| formula | space group | system | experiment | method | remark | result |
|---|---|---|---|---|---|---|
| Cd5HgS3Te3 | Cm | +1.6% biaxial strain in the (001) plane | - | DFT-HSE06 | - | calculated lowest direct bandgap 1.148 eV; energy difference ΔE with respect to the unstrained lattice 3.220 meV per atom; ⟨σ∥⟩ (tension positive) 1.008 GPa |
| FeCo2Ga3 | P4/mmm | - | - | SevenNet-0 (machine-learned potential) | - | atomic volume 12.2 A^3/atom |
| Ge3Te4 | R-3m | at 4 GPa | - | r2SCAN+rVV10 | - | relative change in volume ΔV/V0 -7.904 % |
| Ba3IrO6 | C2/m | - | - | mBEEF | - | largest local spin magnetic moment μ_spin 1.582 Bohr magnetons |
| Sn3S2Se2Te2 | P3m1 | - | - | r2SCAN+D3(BJ) | - | D(E) averaged from about 0.2 eV below to about 0.2 eV above EF 0.213 states/eV per atom |
| InB4N5 | Imm2 | - | - | DFT-HSE06 | - | calculated lowest direct bandgap 3.528 eV; optical transition energy (median) 11.54 eV |
| C20H16Br2 | P-1 | - | - | r2SCAN+D3(BJ)+SOC | - | average electron effective mass 1.59 mₑ |
| Hf3SnS5Te3 | P3m1 | - | - | r2SCAN+rVV10 | - | atomic volume 25.7 A^3/atom |
| RuPtPdNi5 | P4/mmm | - | - | DFT (LDA) | - | formation enthalpy 0.06 eV/atom |
| Pd5Ag2As | I4/mmm | - | - | PBEsol+DMFT | - | largest long-lived d-shell local moment in the paramagnetic state 0.031 Bohr magnetons; max. d-shell μ_inst 0.683 Bohr magnetons; quasiparticle mass renormalisation 1.046 |
| Co2PtNiN | P4/mmm | 10 GPa | - | TM | - | calculated Eg 0.00 eV |
| Ti2Ta2S5Se3 | P3m1 | 3 GPa | - | rev-vdW-DF2 | - | calculated Eg 0.00 eV |
| Ti4Ru2NiAl9 | P4mm | - | - | DFT-r2SCAN | - | atomic volume 14.7 A^3/atom |
| SrZn2O3 | Immm | - | - | DFT (LDA) | - | average electron effective mass 0.27 mₑ |
| Ir3Au | I4/mmm | - | - | DFT-PBEsol | without LO-TO splitting | highest Γ-point phonon frequency 198 cm^-1 |
| MgNiO2 | Pmmm | - | - | DFT-HSE06 | - | largest local spin magnetic moment μ_spin 1.689 Bohr magnetons |
| CsHgTlCl6 | P312 | - | - | HSEsol | - | average electron effective mass 0.83 mₑ |
| L10 NiPt | - | sheared by +1.5% between the [001] and [100] axes | unstrained Pt0.5Ni0.5 (alloy, disordered fcc, Fm-3m): band gap 0 eV (a metal, no gap) | DFT-PBEsol | - | calculated Eg 0.00 eV |
| Hg2TlAlCl4 | Cm | - | - | DFT-PBEsol | doubtful: the k-points may have missed a band edge, or a crossing of bands | average electron effective mass 0.70 mₑ |
| Tl2FeSe2 | Ibam | - | - | DFT-HSE06 | not the ground state | formation enthalpy -0.46 eV/atom |
| CuPAsN | I212121 | - | - | PET-OMat-S (machine-learned potential) | - | lowest Γ-point phonon frequency excluding acoustic modes (imaginary reported as negative) -85.08 cm^-1 |
| C6Cl4S4 | P21/c | +2.4% uniaxial strain along [001], other dimensions held | - | DD-r2SCANH | - | calculated lowest direct bandgap 3.266 eV |
| SrZnF4 | Cmcm | - | - | DFT-PBEsol | doubtful | direction-averaged hole mass mh (harmonic mean) 2.534 mₑ |
| Lu6TaO12 | R-3 | - | - | MACE-MPA-0 (machine-learned potential) | - | lowest Γ-point phonon frequency excluding acoustic modes (imaginary reported as negative) 78.48 cm^-1 |